DFT results

DFT (r2SCAN) predicts that Ru_Ni at the (011) twin boundary of MnP-type NiSi (substituted for Ni where the boundary is most open, one solute atom per 0.66 nm² of grain boundary) (remark: not checked against measurements) has a segregation energy relative to a substitutional site in bulk NiSi (negative = favorable segregation) of -0.04 eV. r2SCAN+rVV10 gives Cl substituting for Si at the coincidence interface of Pnma NiSi(010) with two sheets of graphene (substituting for Si 0.8 Å from the interface plane, one solute atom per 1.13 nm², matched at 4:21 surface cells, rotated by 12.6°, graphene strained by 2.4% and 1%) (remark: not checked against measurements; an idealized interface, with no sites tried inside the graphene; the solute relaxes over 1 Å off that site) a segregation energy relative to a substitutional site in bulk NiSi (negative = favorable segregation) of -3.27 eV.